Simulation summary

[hybrid DFT (HSE06)] A-type La2O3, O vacancy adjacent to an O vacancy, charge +1, spin 1/2, on the O site with 6 La at a mean 2.73 Å and the O site with 4 La at a mean 2.39 Å, about Cs symmetry, nucleus: La with 6 O at 2.33 to 2.74 Å, 6.69 Å from the atom with the most spin (remark: hardly checked against measurements for such a metal; the orbital term is left out, and may be large; the isotropic part lacks core polarization): principal ¹³⁹La hyperfine coupling of smallest magnitude = 67.3 MHz, ¹³⁹La A-tensor principal component (intermediate in magnitude) = 67.7 MHz, lanthanum-139 principal hyperfine constant A_zz (largest in magnitude) = 111 MHz
[HSE06 ΔSCF on r2SCAN geometries] HfSiO4 [I4_1/amd, No. 141], Hf vacancy adjacent to H at an interstitial site, charge -3, atom: O with 1 H at 0.98 Å, 1 Si at 1.64 Å and 1 Hf at 2.25 Å, 1.0 Å from the defect (remark: such values missed their lab check): O 1s core-electron binding energy shift (ΔCEBE) relative to the pristine lattice = 0.92 eV